First-principles data

[DFT-PBEsol] K2TaBr6 (space group Fm-3m): mean density of states in a window of roughly ±0.2 eV centred on EF = 0.855 states/eV per atom, arithmetic mean of the Voigt and Reuss shear moduli = 7.42 GPa, Young's modulus (Voigt–Reuss–Hill average) = 19.13 GPa, elastic tensor component C11 = 21.69 GPa, elastic tensor component C12 = 11.76 GPa, elastic tensor component C44 = 9.73 GPa